With RPBE//r2SCAN+rVV10, we obtain for the reaction O-H* + Al(NMe2)3 → O-Al(NMe2)2* + HNMe2 (first ligand exchange) on hydroxylated α-cristobalite SiO2(101) (single silanols, 4.9 OH/nm²) (calculated in a cell of 1.63 square nanometers) (remark: not checked against measurements) a reactant adsorption energy (negative if bound) of -0.16 eV, an energy of reaction ΔEr (reactants and products both separated) of -0.72 eV, a reaction energy at the best site found, after byproduct desorption and relative to the separated reactants of -1.18 eV, a reaction energy ΔEr before product desorption, referenced to the separated reactants of -1.72 eV and an energy change on desorption of the product molecule (adsorbed → gas) of 1.00 eV.
With HSE06-D3(BJ)//r2SCAN+rVV10, we obtain for the etch step (*Ge)2GeF2 + HCl(g) → (*Ge)GeClF2 + *GeH (HCl breaking the Ge-Ge back bond; once the site has reacted with 1 HF) on Ge(111), with one H on each top Ge atom (1.25 nm² cell) (remark: not checked against measurements) a reactant adsorption energy (negative if bound) of -0.32 eV and an E_rxn (product minus isolated reactants) of -0.14 eV.
With HSE06-D3(BJ)//r2SCAN+rVV10, we obtain for the reaction N-H* + SiHMe(OEt)2 → N-SiHMe(OEt)* + EtOH (first ligand exchange) on β-Si3N4(0001) surface with 6.0 NH2/nm² and 6.0 NH/nm² (calculated in a cell of 1.50 square nanometers) (remark: not checked against measurements) a reactant adsorption energy (negative if bound) of -0.77 eV, an energy of reaction ΔEr (reactants and products both separated) of -0.08 eV, a reaction energy at the best site found, after byproduct desorption and relative to the separated reactants of -0.16 eV, a reaction energy ΔEr before product desorption, referenced to the separated reactants of -0.23 eV and an energy change on desorption of the product molecule (adsorbed → gas) of 0.15 eV.
Calculations on the etch step (*Si)3Si(CH3) + H2O(g) → (*Si)2Si(CH3)(OH) + *SiH (H2O breaking the Si-Si back bond) on Si(111), with one H on each top Si atom (1.15 nm² cell) with HSE06-D3(BJ)//r2SCAN+rVV10 with a ωB97M-V cluster correction (remark: not checked against measurements) yield a reactant adsorption energy (negative if bound) of -0.11 eV and an E_rxn (product minus isolated reactants) of 0.19 eV.
Calculations on the etch step COF2(g) → COF (on 1 O and 1 Ti) + F (on 1 Ti) (COF2 breaking its C-F bond) on unmodified anatase TiO2(001) (simulation cell with a 1.28 nm² cross-section parallel to the surface) with HSE06-D3(BJ)//r2SCAN+rVV10 (remark: not checked against measurements; the adsorbed state is a chemically bound adduct; the path starts from an adduct; the surface is metastable, as it has a lower form) yield an adsorption energy before reaction (negative if bound) of -2.63 eV.